First-principles data

BaLi<sub>2</sub>Se<sub>4</sub>Ti (#121) | r2SCAN+rVV10 | avg. Bader vol. (Li) 4.2 Å³ | avg. Bader vol. (Ba) 27.4 Å³ | avg. Bader vol. (Ti) 10.8 Å³ | avg. Bader vol. (Se) 40.0 Å³